WP (P6_3/mmc) (initial structure: wurtzite) was studied in r2SCAN, where its in-plane ρ0 × λ (⊥ c) equals 8.661 10⁻¹⁶ Ω m², its ρλ along the c-axis equals 6.285 10⁻¹⁶ Ω m² and its total energy with respect to the Pnma structure equals 653.6 meV atom⁻¹. Al4P3N (Pm-3m) was studied in LDA, where its electronic density of states near the Fermi level (within about 0.4 eV) equals 0.258 states/eV per atom, its polycrystalline shear modulus in the Voigt-Reuss-Hill approximation equals 77.14 GPa, its E_VRH equals 192.0 GPa, its highest zone-center phonon frequency of the computed cell equals 413.0 cm⁻¹, its ν_VRH equals 0.245 and its longitudinal sound velocity vl (polycrystalline) equals 8.450 km/s. Within PBEsol+SOC, CoB2O4 (C2/c) (remark: not the ground state) is found to have a total magnetic moment per atom of 0.4 μB per atom. SrIrFeGe2 (I-4m2) was studied in MACE-MPA-0 (machine-learned potential), where its highest zone-center phonon frequency of the computed cell equals 218.7 cm⁻¹. Within HSE06, ZnTiO3 (Pnma) is found to have a calculated smallest direct gap of 3.787 eV. As measured, ZnTiO3 (R-3) has a band gap of 3.1 eV. Within HSE12, ordered Rb0.5K0.5CdAs (P-3m1) is found to have a calculated band gap of 0.7 eV. ordered Ga0.5Al0.5O (R-3m) (-2.4% uniaxial strain parallel to [1-100]) was studied in HSE06, where its E(ε) − E(0) equals 6.528 meV atom⁻¹ and its uniaxial stress (tension positive) equals -8.587 GPa. BaAu2ZnGa (I-4m2) was studied in PBEsol, where its volume per atom equals 22 Å^3/atom. Within optB88-vdW, Au2AgCuIn2 (P-4m2) is found to have an electronic density of states near the Fermi level (within about 0.2 eV) of 0.375 states/eV per atom. GeTa3C3Sn (Amm2) was studied in PBEsol, where its volume per atom equals 17 Å^3/atom. Within PBEsol+D3(BJ), Ga2AlN3 (I-4m2) (-1.5% biaxial strain in the (110) plane) is found to have an E(ε) − E(0) of 4.136 meV atom⁻¹ and a mean in-plane stress σ∥ (positive = tensile) of -4.152 GPa. BaCu2 (P6/mmm) was studied in MS-B86bl, where its electronic density of states near the Fermi level (within about 0.2 eV) equals 0.421 states/eV per atom and its average Fermi velocity equals 5.564 10⁵ m/s.